DFT results

Task: estimate the PBE+U result for Ba1 O6 Sr1 Ti1 Zr1 (Pmmm, orthorhombic) (remark: doubtful: the cell and its end members may not have kept one structure).
Answer: formation energy referenced to the P4/mmm phases of Ba2ZrTiO6 and Sr2ZrTiO6 2.368 meV per atom